First-principles data

Q: What does r2SCAN+SOC give for Cr3Mo3W6C7N5 (space group P1, no. 1) (+0.5% biaxial strain in the (001) plane)?
A: The theoretical bandgap is 0.00 eV.

Q: What does HSE06 give for silver indium telluride (space group Pmc21, no. 26)?
A: The theoretical bandgap is 0.76 eV.
As measured, AgInTe2 (I-42d) has a band gap of 1.0 eV (bulk).

Q: What does HSE06 give for Lu2C (space group P-3m1, no. 164) (on the lattice of Sc2C)?
A: The theoretical bandgap is 0.00 eV.

Q: What does HSE06@PBE give for SnMgCSe (space group C2, no. 5)?
A: The theoretical bandgap is 0.93 eV.